Computed values

r2SCAN ΔSCF run on diamond-cubic germanium, substitutional S complexed with substitutional B, at the measured lattice, charge +1, atom: Ge with 1 S at 2.43 Å and 3 Ge at 2.45 to 2.47 Å, 2.4 Å from the defect (remark: such values missed their lab check; one k-point can split like atoms by about 0.3 eV) finished: initial-state component of the germanium 2p XPS chemical shift, referenced to the defect-free host = 0.75 eV